When R3m-phase InGaZnO4 doped on the Ga site at Tl/(Tl + Ga) = 11.1 at.% (1.4×10²¹ Tl atoms/cm³) (crystal with Ga and Zn in separate layers, periodic array of neutral dopants, at the undoped r2SCAN lattice, no spin-orbit coupling) is calculated with HSE06 on r2SCAN geometries (remark: not checked against measurements), the number of free carriers per dopant atom in the host bands is 0.00, the calculated band gap Eg of the undoped host is 2.995 eV and the calculated energy gap between the highest occupied and lowest unoccupied bands of the doped cell on the k-point mesh is 2.794 eV.
When the W_Ga defect in beta-gallium oxide (space group #12) (on the 4i site with 6 O neighbours at a mean 2.00 Å) is calculated with DFT-HSE06, the nearest-neighbor W-O distance (charge state 0) is 2.07 Å and the W off-site displacement, q = 0 is 0.05 Å.
We ran DFT-r2SCAN on an In atom (with a share of the trapped electrons; neighbours O at 2.10, 2.23, 2.25, 2.36 and 2.44 Å; nearest metal In at 2.79 Å; 5.1 Å from the defect) at interstitial H (charge -1; as a hydroxyl; nearest metals Zn at 2.4 Å, Ga at 2.5 Å, Ga at 2.5 Å, In at 2.7 Å and Zn at 3.2 Å) in amorphous InGaZnO4 (remark: not checked against measurements; a learned potential made the glass; metals trap two of the electrons, and in HSE06 such forms are almost never as stable as charge +1; includes a lasting rearrangement of the glass; without the cell's charged background, about 0.2 eV higher per unit of positive charge; with the core hole its sign may differ) and found that its initial-state In 1s core-level binding energy shift relative to the In average in the defect-free film is 0.14 eV and its In 1s BE shift (initial state only, same atom, defective minus pristine) is 0.22 eV.
When the As_Si–Sb_Si pair in diamond cubic silicon (charge 0, atom: Si with 3 Si at 2.35 Å and 1 As at 2.36 Å, 2.4 Å from the defect) is calculated with PBEsol ΔSCF on r2SCAN geometries (remark: such values missed their lab check; one k-point can split like atoms by about 0.3 eV; the frozen core may make Si's shifts 10 to 20% too large), the Si 2p core-level shift relative to the perfect crystal is 0.21 eV.
We ran optB88-vdW//rev-vdW-DF2 on CCH2CH2C adsorbed on the Ru(0001) surface (remark: the same calculation in rev-vdW-DF2 missed its lab check) and found that its formation energy with CH4(g) and H2(g) as reference states is 2.88 eV.
We ran r2SCAN+SOC on rhodium diselenide (RhSe2) (space group #62) (r2SCAN structure, axes b < c < a) (remark: it has a gap, or nearly one, in some functional, so may be no metal) and found that its ballistic conductance per unit area across the (001) plane is 0.0543 ×10¹⁵ S/m², its ballistic conductance per unit area across the (100) plane is 0.0586 ×10¹⁵ S/m², its ballistic conductance per unit area across the (010) plane is 0.0473 ×10¹⁵ S/m², its ballistic conductance per unit area across the (110) plane is 0.0476 ×10¹⁵ S/m², its ballistic conductance per unit area across the (101) plane is 0.0549 ×10¹⁵ S/m² and its ballistic conductance per unit area across the (011) plane is 0.0477 ×10¹⁵ S/m².
We ran optB88-vdW//rev-vdW-DF2 on MoO(C2H5)F3* → MoOF3* + C2H5* on Mo(110) (remark: this method puts whole depositions too far uphill) and found that its reaction energy E_rxn, non-interacting separate adsorbates is -0.56 eV.
We ran r2SCAN+rVV10//rev-vdW-DF2 on C2H5* + O* -> C2H4* + OH* on Co (0001) (remark: not checked against measurements) and found that its reaction energy E_rxn, non-interacting separate adsorbates is -0.15 eV.